Q: What does r2SCAN meta-GGA give for an O atom (bonded to 1 In and 2 Ga at 1.82 to 2.11 Å) in a-InGaO (In:Ga = 1:2) (quenched, defect-free, sample ID 7) (remark: such values missed their lab check; a learned potential made the glass)?
A: The ¹⁷O quadrupole coupling constant (C_Q) is 6.02 MHz and the asymmetry ηQ of the quadrupole coupling tensor is 0.11.

Q: What does r2SCAN+rVV10 give for a polar o-phase (Pca21) Hf0.5Zr0.5O2 (101) film with 8 layers of metal ions and vacuum on both sides (P ∥ c, alternating Hf/Zr planes, 1 HF(ads)/37 Å² on each face) (remark: the same calculation in HSE06 missed its lab check; it may have no barrier to the lower form; sensitive to the arrangement of H; only metastable; the k-mesh can miss a band edge)?
A: The E_vac − E_VBM(bulk) at the positive polar surface is 6.69 eV and the ionisation energy from the bulk band edge (polarisation's negative face) is 8.90 eV.

Q: What does HSE06 hybrid DFT give for V_O near the SiO2/4H-SiC(1-100) interface (2-coordinated site (all Si) in amorphous SiO2, 4.4 Å away from interface 1) (remark: one site in one model; a metastable level; this method missed its lab check)?
A: The thermodynamic transition level ε(+1/0) relative to the valence band maximum of amorphous SiO2 is 2.30 eV and the trap depth below the conduction band of amorphous SiO2, +1/0 transition is 5.17 eV.

Task: estimate the r2SCAN meta-GGA result for tin on the silicon site near the SiO2/Si3N4 interface (1.2 Å into the amorphous SiO2 from interface 2, at a site bonded to 1 N + 3 O, Fermi level at the VBM of amorphous Si3N4, against grey Sn and Si) (remark: one site in one model; not checked against measurements).
Answer: formation energy of the 0 charge state 4.24 eV, formation energy of the -1 charge state 6.08 eV and formation energy of the -2 charge state 8.32 eV